First-principles data

ZnHg₂Te₃ (I4/mmm, No. 139) | r²SCAN | DOS within ~0.2 eV of E_F: 0.467 states/eV per atom
V3B2 (P4/mbm), +1.6% biaxial strain in the (001) plane, other dimensions held | DFT-LDA | DOS within ~0.2 eV of E_F: 0.404 states/eV per atom
RhCuZn4 (C2/m) | DFT-LDA | DOS within ~0.2 eV of E_F: 0.344 states/eV per atom
Cu₄ZrLi (F-43m, No. 216) | mBEEF | DOS within ~0.2 eV of E_F: 0.546 states/eV per atom